Simulation summary

Within vdW-DF2, Pt5Ni3 in P4/mmm (ferromagnetic) is found to have a density of states within about 0.4 eV of the Fermi level of 1.440 states/eV per atom, a spin polarisation near the Fermi level of -24.53 % and a largest spin moment on one atom of 0.694 μB.
Cd6SSeTe4 in P-3m1 was studied in LDA, where its density of states within about 0.4 eV of the Fermi level equals 0.344 states/eV per atom.
CrAu2 in Pnma (at a pressure of 3 GPa) was studied in r2SCAN, where its density of states within about 0.4 eV of the Fermi level equals 0.490 states/eV per atom and its largest spin moment on one atom equals 3.769 μB.
Within LAK, Hf5TiC2N4 in C2/m (+1.5% biaxial strain in the (001) plane) is found to have a density of states within about 0.4 eV of the Fermi level of 0.275 states/eV per atom.
Sn2Ta2S5Se3 in P3m1 (at 3 GPa) was studied in SG4, where its density of states within about 0.4 eV of the Fermi level equals 0.311 states/eV per atom.
Sr2Ca2Ga3GeN4 in Pm (in the unit cell of Sr2Ca2Si3GeN4) was studied in HISS, where its density of states within about 0.4 eV of the Fermi level equals 0.136 states/eV per atom.
SnGe5 in P21/m (biaxial ε∥ = +0.5%, (001) plane) was studied in r2SCAN, where its density of states within about 0.4 eV of the Fermi level equals 0.050 states/eV per atom, its energy relative to the unstrained cell equals 0.448 meV/atom and its mean in-plane stress, positive in tension equals 0.695 GPa.
Within revTPSS, Co3AsO8 in R-3m (at a pressure of 20 GPa) is found to have a density of states within about 0.4 eV of the Fermi level of 0.551 states/eV per atom, a spin polarisation near the Fermi level of -76.36 % and a largest spin moment on one atom of 0.525 μB.